PBEsol run on LuNi5 [P6/mmm], +2.4% biaxial strain in the (11-20) plane finished: (11-20) out-of-plane strain = -1.831 %
PBEsol run on GdYTe2 [#187], +2.4% biaxial strain in the (11-20) plane finished: (11-20) out-of-plane strain = -1.817 %
PBE run on TiCoGe [#189], +1.2% biaxial strain in the (11-20) plane (remark: doubtful) finished: (11-20) out-of-plane strain = -1.099 %
PBEsol run on ordered Sn0.125Si0.375Ge0.5 [#156], +1% biaxial strain in the (11-20) plane finished: (11-20) out-of-plane strain = -0.533 %
PBEsol run on TiNbW2Co8 [#156], +1.5% biaxial strain in the (11-20) plane finished: (11-20) out-of-plane strain = -1.080 %
PBEsol run on Pb2HfTiO6 [R3m], +1.5% biaxial strain in the (11-20) plane finished: (11-20) out-of-plane strain = -1.123 %
PBEsol run on Re3N [#187], +2% biaxial strain in the (11-20) plane finished: (11-20) out-of-plane strain = -1.399 %
PBE run on ScTaS2 [#164], +4.5% biaxial strain in the (11-20) plane finished: (11-20) out-of-plane strain = -3.146 %
PBEsol run on InVC2 [R3m], +3% biaxial strain in the (11-20) plane finished: (11-20) out-of-plane strain = -2.559 %
PBEsol run on RuCo2Si6 [P-3m1], -1% biaxial strain in the (11-20) plane finished: (11-20) out-of-plane strain = 1.117 %
PBE run on Pb2HfZrO6 [R3m], +1.2% biaxial strain in the (11-20) plane finished: (11-20) out-of-plane strain = -0.878 %
PBEsol run on Au5Ga [#155], +2% biaxial strain in the (11-20) plane finished: (11-20) out-of-plane strain = -3.152 %
PBEsol run on Ta2Nb3MoC6 [P3m1], -1% biaxial strain in the (11-20) plane finished: (11-20) out-of-plane strain = 0.605 %
PBE run on Cs4PbCl6 [#167], -2.4% biaxial strain in the (11-20) plane finished: (11-20) out-of-plane strain = 2.299 %
PBEsol run on C14 Laves phase TiFe2, +2% biaxial strain in the (11-20) plane finished: (11-20) out-of-plane strain = -1.784 %
PBEsol run on Mg2ZnO3 [#164], +1% biaxial strain in the (11-20) plane finished: (11-20) out-of-plane strain = -0.564 %
PBEsol run on KNi2In9 [#191], -1% biaxial strain in the (11-20) plane finished: (11-20) out-of-plane strain = 0.838 %
PBEsol run on Nb4CN3 [#164], -1.6% biaxial strain in the (11-20) plane finished: (11-20) out-of-plane strain = 1.050 %
PBE run on Hf2S [#194], +1.5% biaxial strain in the (11-20) plane finished: (11-20) out-of-plane strain = -1.176 %
r²SCAN run on Pd4Au3Ag2Sn3 [#164], +2.4% biaxial strain in the (11-20) plane finished: (11-20) out-of-plane strain = -2.857 %
PBE run on Zn3SSeTe [#156], +1.5% biaxial strain in the (11-20) plane finished: (11-20) out-of-plane strain = -1.073 %
PBE run on 2H-CuInO2, -1.6% biaxial strain in the (11-20) plane finished: (11-20) out-of-plane strain = 1.682 %
PBEsol run on HfTaNi6 [#187], +1% biaxial strain in the (11-20) plane finished: (11-20) out-of-plane strain = -0.747 %
PBEsol run on ordered AlP0.5Sb0.5 [#160], -1.6% biaxial strain in the (11-20) plane finished: (11-20) out-of-plane strain = 1.122 %
PBE run on ordered In0.5Ga0.5As [#156], +1.5% biaxial strain in the (11-20) plane finished: (11-20) out-of-plane strain = -0.925 %
PBEsol run on ZnS [#186], +1.6% biaxial strain in the (11-20) plane finished: (11-20) out-of-plane strain = -1.197 %
PBEsol run on ordered ZnS0.5Te0.5 [#156], -0.75% biaxial strain in the (11-20) plane finished: (11-20) out-of-plane strain = 0.636 %
PBEsol run on ordered Ge0.5Si0.5C [#156], +3.6% biaxial strain in the (11-20) plane finished: (11-20) out-of-plane strain = -0.952 %
PBEsol run on ordered Sn0.375Si0.125Ge0.5 [#156], -2.4% biaxial strain in the (11-20) plane finished: (11-20) out-of-plane strain = 1.843 %
LDA run on rhombohedral LaAlO3 [R-3c], +3% biaxial strain in the (11-20) plane finished: (11-20) out-of-plane strain = -1.835 %
PBEsol run on MnTe [P63/mmc], +1.5% biaxial strain in the (11-20) plane finished: (11-20) out-of-plane strain = -0.926 %
PBEsol run on CoCu [#187], -1.6% biaxial strain in the (11-20) plane finished: (11-20) out-of-plane strain = 1.577 %